Simulation summary

compound, space group, case, functional, remark, work function [eV], measured
AgAs2Ce(100), "P4/nmm, #129", 4.0 Å thick layer, optPBE-vdW, -, 4.3, -
InNi8Sn2(001), "Immm, #71", 5.5 Å thick layer, LDA, -, 5.0, -
C3Nb4V2(10-10), "P31m, #157", 4.6 Å thick layer, r²SCAN, -, 3.4, -
MnFeCoNi, I-4m2, "(100) surface, 5.2 Å film", r²SCAN, -, 4.7, -
Au3La3Mg2Sn(010), "Amm2, #38", 6.5 Å thick layer, HSE06, -, 2.9, -
Mg3Y2, P4/mmm, "(110) surface, 10.5 Å film", HSEsol, -, 3.6, -
PdSeTe(010), "P2_1/m, #11", 5.9 Å thick layer, r2SCAN+SOC, -, 5.2, -
TiV2(110), "I4/mmm, #139", 10.7 Å thick layer, HSE06, -, 4.8, -
AsNi2(111), "Fm-3m, #225", 9.3 Å thick layer, LDA, -, 4.9, -
CdZr(101), "P4/nmm, #129", 8.7 Å thick layer, r2SCAN+SOC, -, 3.6, -
CTe2Y4(001), "C2/m, #12", 14.6 Å thick layer, LDA, -, 3.2, -
AsBaTl(11-20), "P3m1, #156", 4.6 Å thick layer, HSE06, -, 2.9, -
Co3FeSc2(10-10), "P6_3/mmc, #194", 8.4 Å thick layer, HSE06, doubtful, 3.3, -
Sc2NbSi2, P4/mbm, "(101) surface, 13.0 Å film", r2SCAN+SOC, -, 3.6, -
Hf2RuZn(110), "P4/mmm, #123", 9.1 Å thick layer, HSE06, -, 4.3, -
rutile molybdenum dioxide(110), -, 10.4 Å thick layer, SCAN+rVV10, -, 5.4, MoO2 (P21/c): work function = 5.9 eV (photoemission spectroscopy)
GeLaPRu2(100), "I4mm, #107", 4.1 Å thick layer, LDA, -, 4.4, -
C2GaSeTi4(11-20), "P-6m2, #187", 6.3 Å thick layer, PBEsol, -, 3.6, -
SrPd4Si4, -, "(100) film, about 8 Å thick (on the ordered crystal's own axes), with Ni for the outermost Pd", PBEsol, -, 4.3, -
TiMoSe4, -, sheet, LDA, -, 5.9, -
BaAl2Sn2, P4/nmm, "(100) surface, 10.1 Å film", PBEsol, -, 3.7, -
HfNTi2(100), "Cmmm, #65", 4.6 Å thick layer, r²SCAN, -, 4.2, -
MoO8VW2(010), "Cmm2, #35", 10.2 Å thick layer, r²SCAN, -, 5.5, -
Al3Rh2(0001), "P-3m1, #164", 10.2 Å thick layer, r²SCAN, -, 4.6, -